Simulation summary

With r2SCAN, we obtain for an antimony substitutional on selenium (5-fold site) in monoclinic In4Se3S2 (C2/m) (doped with 16.7% antimony) a density of states within about 0.4 eV of the Fermi level of 0.221 states/eV per atom.